| Compound | Functional | Nuclear memories per centre |
|---|---|---|
| negatively charged NV center in 3C-SiC with a ¹³C abundance of 2.75% and a ²⁹Si abundance of 1% | r2SCAN hyperfine tensors | 0.506 |